r2SCAN meta-GGA gives an In atom (bonded to 5 O; 3.64 Å from the defect) at an O vacancy holding two H (charge +2; as one H on metal and a hydroxyl; the missing O was bonded to 1 In, 1 Ga and 1 Zn; nearest metals Ga at 1.6 Å, Zn at 2.0 Å, Zn at 3.0 Å, In at 3.0 Å and In at 3.6 Å) in InGaZnO$_{4}$ in a low-density amorphous state at 5.24 g/cm³ (remark: not checked against measurements; a learned potential made the glass; without the cell's charged background, about 0.2 eV higher per unit of positive charge; with the core hole its sign may differ) an initial-state contribution to the In 1s binding energy shift from the average over In atoms in the defect-free film of 0.11 eV and an initial-state indium 1s core-electron binding energy minus that of the same atom without the defect of 0.08 eV.